Calculated properties

| compound | symmetry | functional | B_0 [GPa] |
|---|---|---|---|
| orthorhombic intermetallic Mn₂NiZnAl₄ | Pmmm, No. 47 | SevenNet-0 (machine-learned potential) | 128 |